Computed values

| compound | method | remark | activation enthalpy at 298 K (from separated reactants, doublet path) [kJ/mol] |
|---|---|---|---|
| GaF$_{2}$ + GeH$_{3}$F abstraction channel of the gas-phase GaF$_{3}$ + GeH$_{3}$ reaction | ωB97M-V//ωB97X-D3(BJ) | this method missed its lab check on activation energies | -14.7 |